Calculated properties

At the r2SCAN meta-GGA level, trigonal Lu<sub>3</sub>As<sub>2</sub>S [P-3m1] shows a DOS within ~0.2 eV of E<sub>F</sub> of 0.229 states/eV per atom, a direction-averaged Drude plasma frequency of 4.539 eV, a Drude ħω_p (ab-plane component) of 4.666 eV, a bare c-axis plasma frequency ω<sub>p</sub>,c of 4.272 eV, a bulk resistivity × MFP, directional mean of 21.02 10⁻¹⁶ Ω m² and a ρ<sub>0λ</sub> within the basal plane of 19.92 10⁻¹⁶ Ω m².
At the LAK level, tetragonal TiMo<sub>2</sub> [P4/nmm] shows a DOS within ~0.2 eV of E<sub>F</sub> of 0.921 states/eV per atom.
At the r2SCAN meta-GGA level, monoclinic Ba<sub>2</sub>LaZrO<sub>6</sub> [C2/m] (-2.4% [010] uniaxial strain, lateral dimensions fixed) shows a DOS within ~0.2 eV of E<sub>F</sub> of 0.963 states/eV per atom, a strain-induced change in total energy of 5.015 meV/atom and an axial stress under uniaxial loading (tensile positive) of -4.261 GPa.
At the BLYP level, hexagonal CaNiAg<sub>4</sub> [P-6m2] shows a DOS within ~0.2 eV of E<sub>F</sub> of 0.422 states/eV per atom.
At the sX-LDA level, kotulskite (palladium monotelluride) shows a DOS within ~0.2 eV of E<sub>F</sub> of 0.411 states/eV per atom and a Fermi velocity averaged over the Fermi surface of 7.107 10⁵ m/s.
At the AM05 level, trigonal Ta<sub>2</sub>ZrV<sub>2</sub>N<sub>5</sub> [P3m1] shows a DOS within ~0.2 eV of E<sub>F</sub> of 0.251 states/eV per atom.
According to SOGGA, ScS [P-6m2] has a DOS within ~0.2 eV of E<sub>F</sub> of 1.305 states/eV per atom and a Fermi velocity averaged over the Fermi surface of 2.303 10⁵ m/s.
At the optB88-vdW level, Cs2ScO6Cl [Fm-3m] shows a DOS within ~0.2 eV of E<sub>F</sub> of 1.407 states/eV per atom.
At the HSE06 hybrid DFT level, tetragonal NiCu [I4<sub>1</sub>/amd] (at the lattice parameters of AuCu) shows a DOS within ~0.2 eV of E<sub>F</sub> of 0.310 states/eV per atom, a spin polarisation in the vicinity of the Fermi level of -18.72 % and a maximum spin magnetic moment on a single atom of 1.057 Bohr magnetons.
At the LDA+SOC level, trigonal Sn<sub>2</sub>S<sub>2</sub>SeTe [P3m1] (at the lattice parameters of Zr<sub>2</sub>S<sub>2</sub>SeTe) shows a DOS within ~0.2 eV of E<sub>F</sub> of 0.228 states/eV per atom.
At the SG4 level, Ir2GaAl [P4/mmm] shows a DOS within ~0.2 eV of E<sub>F</sub> of 0.401 states/eV per atom, a Fermi velocity averaged over the Fermi surface of 3.258 10⁵ m/s, a Hill-averaged shear modulus G<sub>H</sub> of 71.00 GPa, a Young's modulus (Voigt–Reuss–Hill average) of 194.7 GPa, an elastic constant C<sub>11</sub> of 297.5 GPa and an elastic constant C<sub>12</sub> of 231.0 GPa.
At the r2SCAN meta-GGA level, tetragonal Ti<sub>2</sub>ZrNi [P4/mmm] shows a DOS within ~0.2 eV of E<sub>F</sub> of 0.925 states/eV per atom and a Fermi velocity averaged over the Fermi surface of 2.775 10⁵ m/s.
At the LAK level, Y2Ge [R-3m] shows a DOS within ~0.2 eV of E<sub>F</sub> of 0.659 states/eV per atom and a Fermi velocity averaged over the Fermi surface of 3.066 10⁵ m/s.
According to HSE06 hybrid DFT, tetragonal TiTa<sub>2</sub>Cr [P4/mmm] has a DOS within ~0.2 eV of E<sub>F</sub> of 0.990 states/eV per atom and a Fermi velocity averaged over the Fermi surface of 3.966 10⁵ m/s.
At the DFT (PBEsol) level, rhombohedral BaZrN<sub>2</sub> [R-3m] shows a DOS within ~0.2 eV of E<sub>F</sub> of 0.179 states/eV per atom, a Fermi velocity averaged over the Fermi surface of 2.864 10⁵ m/s, a Hill-averaged shear modulus G<sub>H</sub> of 93.87 GPa, a Young's modulus (Voigt–Reuss–Hill average) of 233.1 GPa, a ν<sub>H</sub> of 0.242 and a longitudinal wave velocity of the polycrystalline aggregate of 6.348 km s⁻¹.
At the rev-vdW-DF2 level, tetragonal PdNiGe [P4/nmm] (+1.5% axial strain in the [110] direction) shows a DOS within ~0.2 eV of E<sub>F</sub> of 0.186 states/eV per atom, a strain-induced change in total energy of 1.699 meV/atom and an axial stress under uniaxial loading (tensile positive) of 2.544 GPa.
According to HSE06 hybrid DFT, tetragonal MgPt<sub>2</sub>In [I4/mmm] has a DOS within ~0.2 eV of E<sub>F</sub> of 0.197 states/eV per atom, a Fermi velocity averaged over the Fermi surface of 12.38 10⁵ m/s, a Hill-averaged shear modulus G<sub>H</sub> of 65.04 GPa, a Young's modulus (Voigt–Reuss–Hill average) of 170.9 GPa, an elastic constant C<sub>11</sub> of 215.5 GPa and an elastic constant C<sub>12</sub> of 107.3 GPa.
According to DFT (PBEsol), orthorhombic NbTi [Cmmm] (at the lattice parameters of NbAl) has a DOS within ~0.2 eV of E<sub>F</sub> of 1.678 states/eV per atom, a Fermi velocity averaged over the Fermi surface of 3.587 10⁵ m/s, a direction-averaged Drude plasma frequency of 6.827 eV and a bulk resistivity × MFP, directional mean of 4.719 10⁻¹⁶ Ω m².
At the DFT (PBEsol) level, tetragonal ZrAl<sub>2</sub>Si [I-4m2] shows a DOS within ~0.2 eV of E<sub>F</sub> of 0.229 states/eV per atom, a Fermi velocity averaged over the Fermi surface of 4.060 10⁵ m/s, a direction-averaged Drude plasma frequency of 2.821 eV, a Drude ħω_p (ab-plane component) of 3.084 eV, a bare c-axis plasma frequency ω<sub>p</sub>,c of 2.203 eV and a bulk resistivity × MFP, directional mean of 31.37 10⁻¹⁶ Ω m².
At the DFT (PBEsol) level, trigonal TiMoSi<sub>3</sub>C<sub>5</sub> [P3m1] shows a DOS within ~0.2 eV of E<sub>F</sub> of 0.330 states/eV per atom.
According to DFT (PBEsol), cubic TaW<sub>2</sub> [Fd-3m] has a DOS within ~0.2 eV of E<sub>F</sub> of 0.922 states/eV per atom, a direction-averaged Drude plasma frequency of 3.963 eV and a bulk resistivity × MFP, directional mean of 11.00 10⁻¹⁶ Ω m².
At the DFT-LDA level, orthorhombic germanium(IV) selenide [C222] (at the lattice parameters of SiSe<sub>2</sub>) shows a DOS within ~0.2 eV of E<sub>F</sub> of 0.229 states/eV per atom and a Fermi velocity averaged over the Fermi surface of 2.910 10⁵ m/s.
According to DFT (PBEsol), rhombohedral TiNbP<sub>2</sub> [R3m] (at the lattice parameters of ScNbP<sub>2</sub>) has a DOS within ~0.2 eV of E<sub>F</sub> of 0.747 states/eV per atom, a Fermi velocity averaged over the Fermi surface of 3.112 10⁵ m/s, a direction-averaged Drude plasma frequency of 3.568 eV, a Drude ħω_p (ab-plane component) of 3.372 eV, a bare c-axis plasma frequency ω<sub>p</sub>,c of 3.931 eV and a bulk resistivity × MFP, directional mean of 13.06 10⁻¹⁶ Ω m².
According to rev-vdW-DF2, orthorhombic LaYMn<sub>2</sub>Os<sub>2</sub>P<sub>4</sub> [C222] has a DOS within ~0.2 eV of E<sub>F</sub> of 0.573 states/eV per atom.
According to HISS, trigonal LaScNi<sub>2</sub>Sn<sub>2</sub> [P-3m1] (shear strain of +0.75% between the [11-20] and [0001] directions) has a DOS within ~0.2 eV of E<sub>F</sub> of 0.296 states/eV per atom, a strain-induced change in total energy of 0.180 meV/atom and a shear stress of 0.377 GPa.
According to DFT (PBEsol), orthorhombic VGa [Cmcm] has a DOS within ~0.2 eV of E<sub>F</sub> of 0.567 states/eV per atom and a Fermi velocity averaged over the Fermi surface of 2.713 10⁵ m/s.
At the r2SCAN meta-GGA level, Nb6InSn [Pm-3] (+2% uniaxial strain along [001], other dimensions held) shows a DOS within ~0.2 eV of E<sub>F</sub> of 1.389 states/eV per atom, a strain-induced change in total energy of 4.075 meV/atom and an axial stress under uniaxial loading (tensile positive) of 3.797 GPa.
According to r2SCAN meta-GGA, α-Ti [P63/mmc] (+1.5% shear strain between [11-20] and [1-100]) has a DOS within ~0.2 eV of E<sub>F</sub> of 0.942 states/eV per atom, a Fermi velocity averaged over the Fermi surface of 3.091 10⁵ m/s, a strain-induced change in total energy of 0.690 meV/atom and a shear stress of 0.786 GPa.
At the DFT-LDA level, Zr3N2 [R-3m] (-1.2% uniaxial strain along [1-100]) shows a DOS within ~0.2 eV of E<sub>F</sub> of 0.502 states/eV per atom.
According to AM05, CdPd2Cu [Fm-3m] has a DOS within ~0.2 eV of E<sub>F</sub> of 0.224 states/eV per atom and a Fermi velocity averaged over the Fermi surface of 8.374 10⁵ m/s.
According to r²SCAN+SOC, monoclinic ruthenium monoaluminide [P2/m] (at the lattice parameters of AgAl) has a DOS within ~0.2 eV of E<sub>F</sub> of 0.933 states/eV per atom.
According to LAK, orthorhombic HgSn<sub>3</sub>Te<sub>3</sub>Se [Amm2] (at the lattice parameters of PbSn<sub>3</sub>Te<sub>3</sub>Se) has a DOS within ~0.2 eV of E<sub>F</sub> of 0.069 states/eV per atom.